DFT results

Calculations on isolated Ni(ads) on biaxially strained Rh(111) (ε = −3%, compressive) with DFT-PBEsol (remark: functionals disagree on its spin) yield a d_min(adatom–Rh) at the saddle point of the lowest-energy hopping path of 2.31 Å, an adatom z coordinate at the saddle point of the easiest hop, with the clean surface's topmost atom at z = 0 of 1.86 Å, a Bader charge in the transition state (TS) of the easiest hop of 0.19 e and an absolute Hirshfeld spin moment of the adatom at the saddle point of the easiest hop of 0.00 Bohr magnetons.